triclinic C16H22Br2N2 (space group P-1) by r2SCAN+rVV10 shifted to the HSE06 gap => refractive index in the long-wavelength limit 1.78, electronic dielectric constant 3.17, n at 589 nm 1.83, long-wavelength Δn 0.205, Δn at 589 nm 0.233, Abbe number 18
rhombohedral KGeF6 (space group R-3m) by r2SCAN meta-GGA => on-site magnetic moment m_F 0.16 Bohr magnetons
tetragonal La2Cu4ZnGa3 (space group P-4m2) by r2SCAN meta-GGA => La 5d contribution to N(E_F) in states per eV per La atom 1.31, La 4f contribution to N(E_F) in states per eV per La atom 0.095, Cu 3d contribution to N(E_F) in states per eV per Cu atom 0.15, Zn 3d contribution to N(E_F) in states per eV per Zn atom 0.012, Ga 4s contribution to N(E_F) in states per eV per Ga atom 0.041, Ga 4p contribution to N(E_F) in states per eV per Ga atom 0.76
tetragonal Nb2MnCo9 (space group P4/mmm) by r2SCAN meta-GGA => Nb 4d contribution to N(E_F) in states per eV per Nb atom 0.25, Mn 3d contribution to N(E_F) in states per eV per Mn atom 0.60, Co 3d contribution to N(E_F) in states per eV per Co atom 0.72
rhombohedral Mg7In6 (space group R-3m) by r2SCAN meta-GGA => interband contribution to ε_2 at 0.5 eV 237, interband contribution to ε_2 at 0.75 eV 100, interband contribution to ε_2 at 1 eV 55, interband contribution to ε_2 at 1.25 eV 37, interband contribution to ε_2 at 1.5 eV 23, interband contribution to ε_2 at 2 eV 12
trigonal SrCaMg2Sn2 (space group P-3m1) by r2SCAN meta-GGA => density of states at the Fermi energy including spin-orbit interaction 0.13 per eV per atom
orthorhombic Ba10TiRu4O20 (space group Fmm2) by r2SCAN meta-GGA => Ti-site V_zz -3.47 ×10²¹ V/m², η of the EFG at Ti 0.12, Ti quadrupolar coupling constant C_Q (absolute value) 20.8 MHz, maximum titanium nuclear quadrupole resonance (NQR) frequency 4.44 MHz
triclinic Ca2TiSnSi2O10 (space group P-1) by r2SCAN shifted to the HSE06 gap => refractive index in the long-wavelength limit 1.83, electronic dielectric constant 3.33, n at 589 nm 1.86, long-wavelength Δn 0.092, Δn at 589 nm 0.102, Abbe number 39
rhombohedral La4ZnIn2 (space group R-3m) by r2SCAN meta-GGA => elastic stiffness C11 63.2 GPa, elastic stiffness C12 33.2 GPa, elastic stiffness C13 25.5 GPa, elastic stiffness C33 64.1 GPa, elastic stiffness C44 10.5 GPa, elastic stiffness C14 -1.1 GPa
cubic Au2CuGa (space group Fm-3m) by r2SCAN meta-GGA => average volume per atom 15 Å³ per atom
orthorhombic Cr2MnRu (space group Pmmm) by r2SCAN meta-GGA => unscreened intraband plasma energy 3.78 eV, unscreened plasma energy (minimum over polarisation directions) 3.59 eV, ħω of the lowest plasmon 9.78 eV, solar absorptivity of the opaque material 44 %, daylight transmission at 10 nm thickness 19 %, width of the photon-energy range with hyperbolic dispersion 0.00 eV
Sr3Au4Sn2 (space group C2/m) by r2SCAN meta-GGA => calculated band gap including spin-orbit coupling 0.00 eV